Calculated properties

formula, symmetry, theory, magnetic moment [μB per atom]
GeNb₂Te₄, "P2₁/c, monoclinic", r2SCAN+rVV10, 0.00
Mg₂Pt₄Si, "P4/mmm, tetragonal", DFT (r2SCAN), 0.00
HgCd₂Se₃, "Cc, monoclinic", r2SCAN+rVV10, 0.00
TaW4, R-3m, DFT (r2SCAN), 0.00
Zr₆Cu₃P₈, "R3̄m, rhombohedral", DFT (r2SCAN), 0.00
double perovskite Ba₂ScTaO₆, -, PBE0, 0.00
Pt₃Si, "Cmcm, orthorhombic", DFT (r2SCAN), 0.00
Mg₆TiO₈, "P4₃32, cubic", hybrid DFT (HSE06), 0.00